Crystal	Symmetry	Case	Theory	Remark	Result
Zn$_2$Hg$_2$MgTe$_5$	#44	-	SevenNet-0 (machine-learned potential)	-	G$_{VRH}$ 11.02 GPa; E$_{Hill}$ 30.04 GPa; Poisson's ratio (Voigt–Reuss–Hill average) 0.363; longitudinal acoustic velocity (polycrystalline average) 2.933 km s⁻¹; aggregate shear-wave velocity V$_S$ 1.361 km s⁻¹; elastic Debye temperature θ$_D$ 141.8 K
PtK$_2$I$_2$Br$_2$	#65	-	PBEsol	-	K$_0$ 11 GPa
BiSnSbTe$_4$	-	Te$_{Sb}^{0}$ center in a sheet, supercell of 28 atoms	r2SCAN	-	calculated gap between the highest occupied and lowest unoccupied levels 0.000 eV
Pt3NiO8	R-3m	sheet, 2 layers	vdW-DF2	-	calculated minimum vertical band gap 0.777 eV
AuV$_4$SiC$_2$	#187	-	optB88-vdW	-	density of states within about 0.4 eV of the Fermi energy 0.718 states/eV per atom
HgBaNaSb	#216	V$_{Hg}^{0}$ center, 32-atom cell, chemical potentials of the pure elements	r2SCAN	-	E$_f$ 0.3 eV
CuAlSSe	I212121	Ge substituting for Al, 1 in 8	PBEsol	-	substitutional energy 2.4 eV
Ta5W	P4/mmm	(101) surface, 12.4 Å film	vdW-DF3-opt1	-	density of states within about 0.2 eV of the Fermi energy 1.128 states/eV per atom
AlMnYS$_4$	#74	-	SOGGA	not the ground state	density of states within about 0.4 eV of the Fermi energy 0.172 states/eV per atom; spin polarization near the Fermi level 61.16 %; largest single-site spin moment (m$_{max}$) 4.199 μB
Ag$_3$Sc$_3$Mg$_2$	#12	V$_{Ag}^{0}$ center (14-fold site), supercell of 32 atoms	HISS	-	density of states within about 0.4 eV of the Fermi energy 0.516 states/eV per atom
In$_3$Se$_4$	#12	-	HSE03	-	density of states within about 0.2 eV of the Fermi energy 0.156 states/eV per atom
Nb$_2$Ti$_3$C$_4$	#12	N$_{C}$ center (next to 1 Nb and 5 Ti), site fraction 1/12	r²SCAN+rVV10	-	density of states within about 0.4 eV of the Fermi energy 0.346 states/eV per atom